{"compound": "beta-trisilicon tetranitride", "space_group": "P6₃/m, #176", "system": "Agᵢ defect, S = 1/2 center with charge 0 and symmetry close to C_3h", "method": "r²SCAN on HSE06 geometries", "net unpaired spin on all silver atoms combined [electrons]": 0.41, "net unpaired spin on all nitrogen atoms combined [electrons]": 0.47, "net unpaired spin on all silicon atoms combined [electrons]": 0.11}